- HfFeAl5 (space group P4/mmm): DFT (PBEsol) mean atomic volume 15.8 Å³/atom
- LuFeNO (space group P4/mmm): OFR2 mean atomic volume 11.6 Å³/atom
- cubic SiCl4 (silicon(IV) chloride) (space group I-43m, no. 217), P = 0.5 GPa: r²SCAN+D4 mean atomic volume 30.6 Å³/atom
- tetragonal Ag2ScMg (space group P4/mmm, no. 123): r2SCAN meta-GGA mean atomic volume 19.1 Å³/atom
- In5NPSb3 (space group Cm): SevenNet-l3i5 (machine-learned potential) mean atomic volume 29.4 Å³/atom
- orthorhombic Al3Ru3TaTi (space group Pmm2, no. 25): PET-MAD-S 1.6 (machine-learned potential) mean atomic volume 14.7 Å³/atom
- tetragonal Ni3Pt3GeSi2 (space group I-4m2, no. 119), P = 6 GPa: SevenNet-0 (machine-learned potential) mean atomic volume 14.3 Å³/atom
- tetragonal VNiGe (space group I4/mmm, no. 139): DFT (PBEsol) mean atomic volume 13.0 Å³/atom
- orthorhombic CdLi2GeSe2Te2 (space group Fmm2, no. 42): SevenNet-0 (machine-learned potential) mean atomic volume 28.6 Å³/atom
- tetragonal Sc5PSe4 (space group I4/m, no. 87): DFT (PBEsol) mean atomic volume 19.4 Å³/atom
- Sc4W3S (space group Cmmm): r2SCAN meta-GGA mean atomic volume 19.1 Å³/atom
- Ag2ScAlS2Te2 (space group C2): HSE06 hybrid DFT mean atomic volume 27.4 Å³/atom